PBE0-D3(BJ)/SMD//B3LYP-D4 with no outer waters and a literature proton hydration energy run on aqueous half-reaction [Cu(C2H3O2)3(H2O)2]⁻ + e⁻ ⇌ [Cu(C2H3O2)3]²⁻ + 2 H2O, ligand, in any protonation state: acetate (remark: the same calculation in ωB97M-V/SMD missed its lab check; the method's mean absolute error on like measurements is 0.38 V) finished: E⁰ vs. standard hydrogen electrode = -0.37 V
ωB97M-V/SMD//B3LYP-D4 with no outer waters run on [MoO3Cl2(H2O)]²⁻, H⁺/[MoOCl2(OH)3]²⁻ couple in aqueous solution (remark: this method missed its lab check; the method's mean absolute error on like measurements is 0.49 V) finished: E⁰ vs. standard hydrogen electrode = 0.17 V
PBE0-D3(BJ)/SMD//B3LYP-D4 with no outer waters and a literature proton hydration energy run on aqueous half-reaction [Cu(NO3)3(H2O)2]⁻ + e⁻ ⇌ [Cu(NO3)3]²⁻ + 2 H2O, ligand, in any protonation state: nitrate (remark: the same calculation in ωB97M-V/SMD missed its lab check; the method's mean absolute error on like measurements is 0.38 V) finished: E⁰ vs. standard hydrogen electrode = 0.31 V
r²SCAN-D4/SMD//B3LYP-D4 with 12 explicit outer waters run on aqueous [Cu(H2PO2)(H2O)5]⁺/[Cu(H2PO2)(H2O)2] couple (one e⁻ consumed, 3 H2O released), ligand, in any protonation state: hypophosphite (remark: the method's mean absolute error on like measurements is 0.30 V) finished: E⁰ vs. standard hydrogen electrode = 0.05 V
PBE0-D3(BJ)/SMD//B3LYP-D4 with 12 explicit outer waters run on aqueous half-reaction [Cu(NH3)3(H2O)3]³⁺ + e⁻ ⇌ [Cu(NH3)3(H2O)2]²⁺ + H2O (remark: the method's mean absolute error on like measurements is 0.19 V) finished: E⁰ vs. standard hydrogen electrode = 2.37 V
ωB97M-V/SMD//B3LYP-D4 with no outer waters and a literature proton hydration energy run on aqueous half-reaction [As(HPO4)(OH)4]⁻ + 2 e⁻ ⇌ [AsO(PO4)(OH)]³⁻ + 2 H2O, ligand, in any protonation state: phosphate (remark: this method missed its lab check; the method's mean absolute error on like measurements is 0.49 V) finished: E⁰ vs. standard hydrogen electrode = -0.08 V
ωB97M-V/SMD//B3LYP-D4 with no outer waters and a literature proton hydration energy run on the aqueous half-reaction [TiF(OH)3(H2O)2] + e⁻ ⇌ [TiF(OH)3(H2O)2]⁻ (remark: this method missed its lab check; the method's mean absolute error on like measurements is 0.49 V) finished: E⁰ vs. standard hydrogen electrode = -0.85 V
PBE0-D3(BJ)/SMD//B3LYP-D4 with 12 explicit outer waters run on aqueous half-reaction [Cu(C3H4N2)3(H2O)2]²⁺ + e⁻ ⇌ [Cu(C3H4N2)3]⁺ + 2 H2O, ligand, in any protonation state: imidazole (remark: the method's mean absolute error on like measurements is 0.19 V) finished: E⁰ vs. standard hydrogen electrode = 0.21 V
LC-ωPBE-D3(BJ)/SMD//B3LYP-D4 with no outer waters run on aqueous half-reaction [WO3F(OH)]²⁻ + H2O + H⁺ + e⁻ ⇌ [WOF(OH)4]²⁻ (remark: the same calculation in ωB97M-V/SMD missed its lab check; the method's mean absolute error on like measurements is 0.44 V) finished: E⁰ vs. standard hydrogen electrode = -0.55 V
r²SCAN-D4/SMD//B3LYP-D4 with no outer waters and a literature proton hydration energy run on aqueous half-reaction [GeCl(OH)3] + 2 e⁻ ⇌ [GeOCl(OH)]²⁻ + H2O (remark: the same calculation in ωB97M-V/SMD missed its lab check; the method's mean absolute error on like measurements is 0.26 V) finished: E⁰ vs. standard hydrogen electrode = -1.10 V
ωB97M-V/SMD//B3LYP-D4 with 12 explicit outer waters run on half-reaction [TiCl3(OH)(H2O)2](aq) + H⁺(aq) + e⁻ ⇌ [TiCl3(H2O)3](aq) (remark: the method's mean absolute error on like measurements is 0.19 V) finished: E⁰ vs. standard hydrogen electrode = 0.33 V
ωB97M-V/SMD//B3LYP-D4 with 12 explicit outer waters run on 2H⁺/2e⁻ reduction of [As(C2O4)(OH)4]⁻ to [As(C2O4)(OH)2]⁻ and 2 H2O in water, ligand, in any protonation state: oxalate (remark: the method's mean absolute error on like measurements is 0.19 V) finished: E⁰ vs. standard hydrogen electrode = 0.50 V
r²SCAN-D4/SMD//B3LYP-D4 with no outer waters run on 2H⁺/2e⁻ reduction of [GeCl2(OH)3]⁻ to [GeCl2(OH)]⁻ and 2 H2O in water (remark: the same calculation in ωB97M-V/SMD missed its lab check; the method's mean absolute error on like measurements is 0.26 V) finished: E⁰ vs. standard hydrogen electrode = -0.13 V
PBE0-D3(BJ)/SMD//B3LYP-D4 with 12 explicit outer waters run on half-reaction [TiCl(OH)3(H2O)2](aq) + H⁺(aq) + e⁻ ⇌ [TiCl(OH)2(H2O)3](aq) (remark: the method's mean absolute error on like measurements is 0.19 V) finished: E⁰ vs. standard hydrogen electrode = -0.10 V
ωB97M-V/SMD//B3LYP-D4 with no outer waters and a literature proton hydration energy run on aqueous half-reaction [WOF5(OH)]²⁻ + e⁻ → [WOF5(OH)]³⁻ (remark: this method missed its lab check; the method's mean absolute error on like measurements is 0.49 V) finished: E⁰ vs. standard hydrogen electrode = -1.79 V
ωB97M-V/SMD//B3LYP-D4 with no outer waters run on aqueous half-reaction [WOF(OH)3]⁻ + H2O + H⁺ + e⁻ → [WF(OH)4(H2O)]⁻ (remark: this method missed its lab check; the method's mean absolute error on like measurements is 0.49 V) finished: E⁰ vs. standard hydrogen electrode = -1.18 V